Simulation summary

At the rev-vdW-DF2 level, Pb substituting for Sn in NbSn2S6 (C2/m) (1 in 12) (remark: doubtful: the cells may differ in a second way, such as a distortion that only some of them made, so their differences needn't come from the stated change) shows a density of states within about 0.4 eV of the Fermi level of 0.255 states/eV per atom.

According to r²SCAN, C1 Hf2 Sb1 (No. 194) has a density of states within about 0.4 eV of the Fermi level of 0.415 states/eV per atom.

At the SG4 level, As substituting for Al (site 2 of 2) in Al4Zr2C5 (R-3m) (1 in 12) shows a density of states within about 0.4 eV of the Fermi level of 0.114 states/eV per atom.

At the HSE12 level, Mn substituting for Ti in TiNbGe (P4/nmm) (1 in 8) shows a density of states within about 0.4 eV of the Fermi level of 0.421 states/eV per atom.

According to r2SCAN+D3(BJ)-ATM, NbPd14Zn (P4/mmm) has a density of states within about 0.4 eV of the Fermi level of 0.931 states/eV per atom.

According to HSE06, the Ga$_\text{Zn}$ defect in Cu1 Pt9 Zn2 (No. 123) (1-in-8 replacement) has a density of states within about 0.4 eV of the Fermi level of 0.607 states/eV per atom.

According to r²SCAN, Bi substituting for Au in Mn2AuS4 (Fd-3m) (1 in 4) has a density of states within about 0.4 eV of the Fermi level of 0.547 states/eV per atom, a spin polarisation near the Fermi level of 30.26 %, a net spin moment of the cell of 28.7 μB and a largest spin moment on one atom of 3.524 μB.

At the PBEsol level, Cu3 Ni2 (No. 12) shows a density of states within about 0.4 eV of the Fermi level of 1.026 states/eV per atom, a spin polarisation near the Fermi level of -13.18 % and a largest spin moment on one atom of 0.156 μB.

At the PBEsol level, a neutral Sc interstitial in Sc5Se8 (C2/m) (26-atom cell) shows a density of states within about 0.4 eV of the Fermi level of 0.265 states/eV per atom.

At the r²SCAN level, the Cu$_\text{Au}$ defect in A15 Zr$_{3}$Au (1-in-8 replacement) shows a density of states within about 0.4 eV of the Fermi level of 0.963 states/eV per atom.

According to PBEsol, MgHfAs (Fmmm) has a density of states within about 0.4 eV of the Fermi level of 0.399 states/eV per atom, a shear modulus (Hill average) of 46.42 GPa, a Young's modulus (Hill average) of 118.1 GPa, a Poisson's ratio (Hill average) of 0.272, a longitudinal speed of sound in a polycrystal of 4.358 km/s and a transverse speed of sound in a polycrystal of 2.438 km/s.

At the GAM level, a neutral Bi vacancy in Sc2Cu2Bi (P4/mbm) (30-atom cell) shows a density of states within about 0.4 eV of the Fermi level of 0.719 states/eV per atom.

At the PBEsol level, Pt substituting for Ni in ScNiSn (F-43m) (1 in 8) shows a density of states within about 0.4 eV of the Fermi level of 0.908 states/eV per atom.

According to optB88-vdW, Ta substituting for W (site 1 of 2) in W3O8 (P2/c) (8.33% Ta) (remark: doubtful: the average over energy may be far from the value at the Fermi level itself, and can even change the other way) has a density of states within about 0.4 eV of the Fermi level of 0.388 states/eV per atom.

According to r2SCAN+SOC, B6 Y1 (No. 221) has a density of states within about 0.4 eV of the Fermi level of 0.118 states/eV per atom.

According to MS-PBEl, Ge2 Mo2 Si8 W3 (No. 12) has a density of states within about 0.4 eV of the Fermi level of 0.130 states/eV per atom.

At the r2SCAN+rVV10 level, a neutral H interstitial in NbWMo2C2 (P21) (24-atom cell) shows a density of states within about 0.4 eV of the Fermi level of 0.458 states/eV per atom.

At the LDA level, the As$_\text{Si}$ defect (site 1 of 3) in β′-Mg$_{9}$Si$_{5}$ (1-in-10 replacement) shows a density of states within about 0.4 eV of the Fermi level of 0.191 states/eV per atom.

According to optPBE-vdW, O1 Pb2 Sn1 Sr1 (No. 123) has a density of states within about 0.4 eV of the Fermi level of 0.285 states/eV per atom, a shear modulus (Hill average) of 25.73 GPa, a Young's modulus (Hill average) of 65.77 GPa, a Poisson's ratio (Hill average) of 0.278, a longitudinal speed of sound in a polycrystal of 3.248 km/s and a transverse speed of sound in a polycrystal of 1.801 km/s.

At the HSE06 level, TaW3Mo4 (P2/m) shows a density of states within about 0.4 eV of the Fermi level of 0.358 states/eV per atom.

According to BEEF-vdW, Cr1 Pd12 Sn3 (No. 123) has a density of states within about 0.4 eV of the Fermi level of 0.662 states/eV per atom, a spin polarisation near the Fermi level of 32.57 % and a largest spin moment on one atom of 3.209 μB.

According to PBEsol, C8 Hf7 Ti1 (No. 166) has a density of states within about 0.4 eV of the Fermi level of 0.153 states/eV per atom.

At the MS1 level, Mg11 Sc1 Zn1 (No. 12) shows a density of states within about 0.4 eV of the Fermi level of 0.426 states/eV per atom.

According to r2SCAN+D3(BJ), the Br$_\text{Se}$ defect (site 1 of 3) in Hf1 Se3 Te1 Zr1 (No. 164) (1-in-18 replacement) has a density of states within about 0.4 eV of the Fermi level of 0.266 states/eV per atom.

According to PBEsol, the Pt$_\text{Mg}$ (q = 0) defect in L12 MgPt$_{3}$ (supercell size: 32 atoms) has a density of states within about 0.4 eV of the Fermi level of 0.801 states/eV per atom.

At the r²SCAN level, 6R-TaSe$_{2}$ shows a density of states within about 0.4 eV of the Fermi level of 0.533 states/eV per atom.

At the HSE06 level, Al1 Ga1 Ni2 Zr8 (No. 89) shows a density of states within about 0.4 eV of the Fermi level of 0.924 states/eV per atom, a highest zone-centre vibration of the computed cell of 327.7 cm⁻¹ and an energy of mixing from Zr4NiAl and Zr4NiGa in the P4/mcc structure of -0.976 meV/atom.

According to MGGAC, the Mg$_\text{Mo}$ (q = 0) defect in F6 Mg1 Mo1 (No. 148) (supercell size: 32 atoms) has a density of states within about 0.4 eV of the Fermi level of 0.270 states/eV per atom, a spin polarisation near the Fermi level of 94.93 %, a net spin moment of the cell of 3.999 μB and a largest spin moment on one atom of 1.186 μB.

According to PBEsol, Au3 Mn1 Ti4 (No. 123) has a density of states within about 0.4 eV of the Fermi level of 0.951 states/eV per atom and a spin polarisation near the Fermi level of 0.88 %.

At the r²SCAN level, the v$_\text{Ta}$ (q = 0) defect (next to 4 Ru and 10 Ta) in Ru1 Ta2 (No. 63) (supercell size: 36 atoms) shows a density of states within about 0.4 eV of the Fermi level of 0.703 states/eV per atom.

According to mTASK, the Pt$_\text{i}$ (q = 0) defect in Al6 Ba1 Pt1 (No. 123) (supercell size: 32 atoms) has a density of states within about 0.4 eV of the Fermi level of 0.240 states/eV per atom.

At the PBEsol level, the v$_\text{Au}$ (q = 0) defect in Au1 Ni1 Zn6 (No. 123) (supercell size: 32 atoms) shows a density of states within about 0.4 eV of the Fermi level of 0.296 states/eV per atom.